{"formula": "ScIn₂CrS₆", "sg": "R3, no. 146", "xc": "r2SCAN", "shear modulus [GPa]": 39.6, "Young's modulus [GPa]": 103, "Poisson ratio": 0.30, "density [g/cm³]": 4.19, "hydrostatic bulk modulus [GPa]": 87.2, "universal anisotropy index": 0.05}
{"formula": "HgAs₂Cl₆", "sg": "C2/c, no. 15", "xc": "r2SCAN+rVV10", "electrons per atom (filled shells, Hg 5d)": 10, "band centre from the Fermi level (filled shells, Hg 5d) [eV]": -6.91, "electrons per atom (filled shells, As 4s)": 1.4, "band centre from the Fermi level (filled shells, As 4s) [eV]": -10.44, "electrons per atom (filled shells, As 4p)": 2.0, "band centre from the Fermi level (filled shells, As 4p) [eV]": -6.38}